Simulation summary

r²SCAN+rVV10 run on hydroxylated α-cristobalite SiO2(101) with 4.9 single silanols per nm², reaction O-SbCl2* + H2O + H2O → O-SbCl(OH)* + HCl + H2O (co-reactant's ligand exchange; following O-H* + SbCl3 → O-SbCl2* + HCl; the grafted Sb is bonded to one O of the surface), in-plane supercell area 1.63 nm² finished: Sb-O internuclear distance across the new bond in the optimized product structure = 1.96 angstrom